Computed values

[HSE06] Ni3Ag6InSb (space group Cm, no. 8): density of states within about 0.4 eV of the Fermi level = 0.315 states/eV per atom
[vdW-DF3-opt2] A15 Mo3Ge: density of states within about 0.4 eV of the Fermi level = 0.514 states/eV per atom
[r2SCAN] Hf2Pd2Cu2InGa (space group P-4m2, no. 115), neutral Ga vacancy defect, 32-atom cell: density of states within about 0.4 eV of the Fermi level = 0.402 states/eV per atom
[PBEsol] Y3Cu2Ga9 (space group C2/m), neutral Ga vacancy (6-fold site), 28-atom cell: density of states within about 0.4 eV of the Fermi level = 0.359 states/eV per atom